Computed values

r2SCAN run on Ti7As2S2 (Imm2), Se_S defect, 1 in every 6 substituted finished: ΔE_sub = 0.9 eV
vdW-DF-C09 run on Al6Cu3Ag (P3m1), Pd_Cu defect (site 1 of 3), 1 in every 12 substituted (remark: doubtful: it includes the strain energy of another functional's geometry) finished: ΔE_sub = -1.7 eV